Simulation summary

Formula & Symmetry & Case & Method & Result \\
\hline
Pt2Ga2Al & P-3m1 & Mn in an interstitial position & r²SCAN & Mn–host binding energy for a single guest atom -0.34 eV; volume occupied by a single inserted Mn atom 6.1 Å³; M_tot(host cell + one Mn atom) − M_tot(host cell) 4.39 Bohr magnetons \\
BaPdIn2Sn & I4mm & - & r²SCAN & net spin moment 0.00 μB per atom \\
LiZnAsO4 & I-4 & - & r²SCAN+rVV10 & self-trapped hole (STH) level above E_v 2.02 eV; self-trapping energy of the hole polaron 0.67 eV \\
BiRuTe & P21/c & - & r²SCAN+rVV10 & G 71 GPa; Young modulus 176 GPa \\
LaCu3Ni4O12 & Im-3 & - & r²SCAN & average volume per atom 9.4 Å³ per atom \\
η-manganese(II) nitride (001) & I4/mmm & - & r²SCAN & work function 3.42 eV \\
Cu2MgSiSe3S & Cm & - & r²SCAN & ρ 4.44 g/cm3; E_compound − E_competing phases 19 meV/atom; cohesive energy 3.78 eV atom⁻¹ \\
GaMo4S8 & F-43m & - & HSE & calculated minimum direct energy gap 1.10 eV \\
ScNbP & Pnma & O in an interstitial position & r²SCAN & O–host binding energy for a single guest atom 4.09 eV; volume occupied by a single inserted O atom 9.6 Å³; M_tot(host cell + one O atom) − M_tot(host cell) 0.00 Bohr magnetons \\
CuCdIn4 & I422 & - & r²SCAN+rVV10 & bulk modulus B_0 59 GPa \\
Sr16WSi7O32 & P1 & - & r²SCAN0 & ρ 4.82 g/cm3; E_compound − E_competing phases 37 meV/atom \\
SrNi4Zn8 (100) & I4/mmm & treated as non-magnetic & r²SCAN & surface energy 1.10 J m⁻² \\
RuSeS & P213 & - & r²SCAN & E_form -0.59 eV atom⁻¹ \\
tricobalt tetrasulfide & Fd-3m & - & BEEF-vdW & largest atomic magnetic moment 1.49 Bohr magnetons; magnetization 0.00 T; min(E_non-FM) − E_FM -87 meV per magnetic atom \\
Ba2O(SeO4) & P21/c & - & r²SCAN & bulk modulus B_0 46 GPa \\
Pd16B3 & C2/c & F in an interstitial position & r²SCAN & F–host binding energy for a single guest atom -0.15 eV; volume occupied by a single inserted F atom 14.7 Å³; M_tot(host cell + one F atom) − M_tot(host cell) 0.00 Bohr magnetons \\